Calculated properties

According to rev-vdW-DF2 on r2SCAN+rVV10 geometries, the reaction Si-C + CH3OH → Si-OCH3 + H-C of one molecule with one Si-C bond in hydrogenated amorphous silicon carbide (SiC:H) with 42% H (modelled as Si40C44H60) (at one 1.86 Å bond picked as typical, with the attacked Si bonded to 1 H and 3 C, and the leaving C to 4 Si at angles of 95°, 104° and 109° to the bond) (remark: the same calculation in r2SCAN+rVV10 missed its lab check on reaction energies; the glass is a bond-switching model) has a ΔE_r with respect to the isolated gas molecule and the empty glass host (exothermic if < 0) of 1.31 eV.
According to RPBE//rev-vdW-DF2, CH3C adlayer/Al-terminated D0₂₃-ZrAl3(110) (1.47 nm² cell) (remark: not checked against measurements) has a mean energy of formation per adsorbate from CH4(g) and H2(g) at 0.7 per nm² of 2.58 eV, a mean energy of formation per adsorbate from CH4(g) and H2(g) at 2.7 per nm² of 2.74 eV, a mean energy of formation per adsorbate from CH4(g) and H2(g) at 4.1 per nm² of 2.76 eV, a mean energy of formation per adsorbate from CH4(g) and H2(g) at 5.4 per nm² of 2.87 eV and a mean energy of formation per adsorbate from CH4(g) and H2(g) at 6.8 per nm² of 3.02 eV.
At the DFT-r2SCAN level, Se_C in cubic diamond (C) (net spin 0 μB at charge +2 and 1 μB at charge +1) (remark: such values missed their lab check) shows a free-to-bound emission linewidth at 0 K (hole capture in charge state +1) of 0.40 eV.
At the DFT-PBEsol level, the band of the S-H stretch of SH bonded to Hf (one mode per cell) at the reacting site after the step O-HfI3* + H2S → O-HfI2(SH)* + HI (earlier: HfI4 binds at O-H and loses I as HI) on SiO2(101) (α-cristobalite, 4.9 single silanols/nm²) (1.6 nm² cell) (remark: the product may have lower forms) shows a mean length of the bonds involved in the stretch of 1.360 Å.
According to a mean-field microkinetic model on RPBE//rev-vdW-DF2 (worse than guessing on published processes), thermal ALD of CuAl2 on Al/Cu-terminated θ-CuAl2(101) from Cu(P(CH3)3)Cp, then AlH(CH3)2 (doses: 10 Pa for 2 s then 100 Pa for 10 s, with 5 s purges) (remark: this model missed its lab check; the precursor already loosens a ligand as it lands; the model has no sink for the precursor's carbon, so any that stays limits growth; saturation is unsure, as dense layers rebuild the surface; self-limited growth, off the film's composition, with solid C favoured; the amount may depend on the film's assumed reach) has a net growth per cycle of aluminum at a deposition temperature of 100 °C of 11 atoms/nm² and a net growth per cycle of copper at a deposition temperature of 100 °C of 11 atoms/nm².
According to r2SCAN+rVV10, a near-interface Si dangling bond with two O and one Si back-bonds at SiO2 on Si(110) (1.4 Å into the amorphous SiO2 from interface 1, total charge 0, reaction: Si-F + H2O → Si-OH + HF) (remark: one path at one site in one model; the products have a lower arrangement; not checked against measurements) has a final-state energy minus the summed energies of the separate neutral passivated site and gas-phase H2O molecule of 0.46 eV.
At the LAK on r2SCAN geometries level, molybdenum-doped rutile GeO2 (P42/mnm), 2.08% Ge-site substitution, 7.5×10²⁰ cm⁻³ (periodic array of neutral dopants, at the undoped r2SCAN lattice, no spin-orbit coupling) (remark: not checked against measurements) shows a calculated mean energy of the lowest majority-spin Mo d gap level relative to the VBM of 0.89 eV, a calculated bottom of the lowest majority-spin Mo d level in the gap (above the valence band edge) of 0.89 eV, a calculated top of the lowest Mo d in-gap level, majority spin, above the VBM of 0.90 eV, an occupancy of the lowest-energy majority-spin Mo d level within the gap of 100 % and a share on Mo of the lowest majority-spin Mo d level in the gap of 80 %.
According to HSE06-D3(BJ)//r2SCAN+rVV10, the etch step (*Ge)(*GeF)2GeF + H(g) → (*GeF)2GeHF + *Ge• (H• breaking the Ge-Ge back bond) on Ge(110) terminated with one F per outermost Ge atom (1.36 nm² cell) (remark: not checked against measurements) has a reaction energy with the separated reactants as the zero of energy of -1.19 eV.
According to DFT-r2SCAN, a Ga atom (bonded to 4 O; 3.26 Å from the defect) at an O vacancy holding one H (charge -1; as H on metal; the missing O was bonded to 2 In and 2 Zn; nearest metals Zn at 1.7 Å, Zn at 1.9 Å, In at 2.4 Å, Zn at 2.5 Å and Ga at 3.2 Å) in amorphous In-Ga-Zn oxide (In:Ga:Zn = 3:1:1) (remark: not checked against measurements; a learned potential made the glass; it may ionize in a larger cell; metals trap two of the electrons, and in HSE06 such forms are almost never as stable as charge +1; includes a lasting rearrangement of the glass; without the cell's charged background, about 0.2 eV higher per unit of positive charge; with the core hole its sign may differ) has a Ga 1s binding energy shift in the initial-state approximation, relative to the Ga mean in the pristine film of 0.23 eV and an initial-state chemical shift of the Ga 1s XPS binding energy from the same atom's defect-free value of 0.14 eV.
At the optB88-vdW on rev-vdW-DF2 geometries level, an ordered monolayer of the thiol C10H5F17S (R-SH → RS* + ½ H2, R = 1H,1H,2H,2H-perfluorodecyl) on bare Nb(110) surface (3.72 molecules per nm², 2 per cell) (remark: not checked against measurements) shows an average reaction energy per adsorbate (uncoated surface and gas as reference, negative = favourable) of -3.78 eV.
According to r2SCAN+rVV10, Sn(NMe2)4 adsorbed on bare In0.5Ga0.5As(110) (coverage 0.51 per nm², intact) (remark: partly dissociated, with a bond stretched by over 18%; the alloy is an ordered stand-in) has a slab deformation energy of 1.20 eV, an adsorbate deformation energy of 2.36 eV, an interaction energy of the strained adsorbate and surface in the distortion/interaction analysis of -5.85 eV and a nonlocal dispersion contribution to the adsorption energy of -0.86 eV.
At the r2SCAN with half a core hole level, an O atom (neighbours Ga at 1.90 Å (which has 4 O), Zn at 1.97 Å (4 O), In at 2.24 Å (5 O), In at 2.28 Å (6 O)) in InGaZnO4 (amorphous, quench rate = 270 K/ps) (defect-free, quenched sample 8, 1 eV broadening, energy scale calibrated to ZnO's measured peak) (remark: not checked against measurements; a learned potential made the glass) shows an O K-edge absorption cross section at the 1st of 3 peaks of 1.34 Mb, an oxygen K-edge photoabsorption cross section at peak 2 of 3 of 0.99 Mb and an oxygen K-edge X-ray absorption cross section at peak 3 of 3 of 0.77 Mb.